Computed values

* ordered Ba$_{0.2}$Ca$_{0.8}$Mg [P4/mmm, #123]: DFT-r2SCAN density of states at the Fermi energy 0.77 per eV per atom
* Hf2CoCuSn2 [P3m1]: DFT-r2SCAN density of states at the Fermi energy 0.11 per eV per atom
* La$_{2}$PdPt$_{4}$Sb$_{3}$ [P$\bar{4}$m2, #115]: DFT-r2SCAN density of states at the Fermi energy 0.45 per eV per atom
* Ba4PuNb3O12 [Im-3m, no. 229]: r²SCAN+U density of states at the Fermi energy 0.14 per eV per atom
* Hf$_{2}$Ta$_{2}$Pd [I4/mmm, #139]: DFT-r2SCAN density of states at the Fermi energy 0.80 per eV per atom
* LiAc$_{3}$Fe$_{2}$O$_{9}$ [P$\bar{3}$m1, #164]: r²SCAN+U density of states at the Fermi energy 0.084 per eV per atom
* BaAl$_{2}$ [Fd$\bar{3}$m, #227]: DFT-r2SCAN density of states at the Fermi energy 0.52 per eV per atom
* ordered Ba$_{0.625}$Sr$_{0.125}$Ca$_{0.25}$ [Cmcm, #63]: DFT-r2SCAN density of states at the Fermi energy 0.92 per eV per atom